{"compound": "monoclinic NaLi2Tl2Br5 (sodium lithium thallium bromide)", "space_group": "Cm, monoclinic", "method": "HSE", "remark": "doubtful: the cell and its end members may not have kept one structure", "energy relative to the composition-weighted average of Na3Tl2Br5 and Li3Tl2Br5 in their C2/m forms [meV/atom]": 16.15}